Formula, Case, Theory, Remark, ¹⁷O quadrupolar coupling constant C_Q [MHz]
"InGaZnO4 (amorphous, quench rate = 270 K/ps)", "O atom (bonded to 1 In, 1 Ga and 1 Zn; 3.85 Å from the defect) at interstitial H (charge +1; as a hydroxyl; nearest metals Ga at 2.3 Å, In at 2.5 Å, Ga at 2.5 Å, Zn at 2.6 Å and Ga at 2.7 Å)", HSE06 on r2SCAN geometries, such values missed their lab check; a learned potential made the glass, 6.37